At the LAK on r2SCAN geometries level, a Zn atom (bonded to 5 O; to 4 O without the defect; 3.20 Å from the defect) at interstitial H (charge -1; as H on metal; nearest metals Ga at 1.6 Å, Ga at 2.7 Å, Zn at 2.8 Å, Zn at 3.0 Å and Ga at 3.0 Å) in amorphous Ga-Zn oxide (Ga:Zn = 2:1) (remark: such values missed their lab check; a learned potential made the glass; usually not the lowest form at this charge; includes a lasting rearrangement of the glass; the sign means little, as η is near 1) shows a ⁶⁷Zn C_Q of 9.6 MHz.